Simulation summary

Crystal & Case & Theory & Remark & Binding energy E$_{b}$ of the oxygen 1s level with respect to the vacuum level of the surface without adsorbates (calibrated to one measured line) [eV] & Oxygen 1s core-electron binding energy shift (ΔCEBE) from the same level in the substrate [eV] \\
\hline
a-SiO$_{2}$ (4.1 OH/nm²) & surface O atom (bonded to H and Si, and to Hf of the adsorbate; donating an H bond to O; 0.9 Å below the adsorbate-free surface's top heavy atom) beside reacted Hf(NEtMe)4 (turned into C12H33HfN4 (with H from the slab, on O)), surface coverage 0.69 nm⁻² & PBEsol ΔSCF on r2SCAN+rVV10 geometries & its lab check passed, but had no case like this; one small patch, and a learned potential made the glass; the surface is metastable, as it has a lower form; other products may be lower & 537.89 & -0.27 \\